## self-diffusion along a symmetrical (10-11)[1-210] tilt grain boundary in hexagonal close-packed titanium
r2SCAN meta-GGA results
remark: this method missed its lab check; not relaxed in its magnetic state
Ti vacancy formation energy: 1.43 eV